DFT results

| crystal | symmetry | system | method | net moment [μB/atom] |
|---|---|---|---|---|
| Ni8N | Fm-3m | - | PBEsol | 0.25 |
| caesium hexafluoromanganate(IV) | P-3m1, No. 164 | +2% biaxial strain parallel to (0001), zero out-of-plane strain | LDA | 0.33 |
| W2VSnS8 | Imm2, No. 44 | - | r²SCAN+rVV10 | 0.10 |
| Rb2FeSe2O6 | R-3m, No. 166 | in the unit cell of K2FeSe2O6 | HSE06 | 0.36 |
| ScCu2O4 | I4_1/a, No. 88 | - | PBEsol+SOC | 0.11 |
| YMn2O6 | P-31m, No. 162 | - | r2SCAN | 0.56 |
| TiNb2Mn3 | P4/mmm | - | vdW-DF | 0.03 |
| VSn2S3Te2Se | Cm, No. 8 | - | MS0 | 0.14 |
| vanadium trifluoride | Pm-3m, No. 221 | - | LDA+U | 0.50 |
| murdochite-type Mg6MnO8 | - | - | vdW-DF2 | 0.20 |
| LaCoGe | P4/nmm, No. 129 | opposite spins on successive (110) layers | HISS | 0.00 |
| Fe4CoSn2 | R-3m, No. 166 | P = 12 GPa | PBEsol | 1.28 |